Task: estimate the SevenNet-l3i5 (machine-learned potential) result for orthorhombic Ba-Sn compound BaSn(001) surface (space group Cmcm, no. 63) (14.2 Å film).
Answer: surface formation energy 0.3 J/m²

Task: estimate the DFT (PBEsol) result for the (100) surface of YNi2Si2 (space group I4/mmm) (7.8 Å film).
Answer: surface formation energy 2.0 J/m²

Task: estimate the PW91 result for B2 nickel monoaluminide(110) surface (12.1 Å film) (remark: doubtful: it includes the strain energy of another functional's geometry).
Answer: surface formation energy 1.5 J/m²

Q: What does AM05 give for monoclinic V-Pt-Ni compound VPtNi(001) surface (space group C2/c, no. 15) (10.7 Å film) (remark: doubtful: it includes the strain energy of another functional's geometry)?
A: The surface formation energy is 2.3 J/m².

Q: What does r2SCAN meta-GGA give for the (010) surface of Sn2STe (space group Cm) (8.5 Å film) (remark: doubtful: it includes the strain energy of another functional's geometry)?
A: The surface formation energy is 0.1 J/m².

Task: estimate the DFT (PBE) result for the (001) surface of orthorhombic V2B3 (vanadium boride) (space group Cmcm, no. 63) (10.4 Å film).
Answer: surface formation energy 3.6 J/m²

Task: estimate the SevenNet-l3i5 (machine-learned potential) result for rhombohedral GeSiCSn(11-20) surface (space group R3m, no. 160) (11.2 Å film).
Answer: surface formation energy 0.9 J/m²

Q: What does PET-OMat-S (machine-learned potential) give for the (100) surface of TaNiAl2 (space group I-4m2) (3.8 Å film)?
A: The surface formation energy is 1.7 J/m².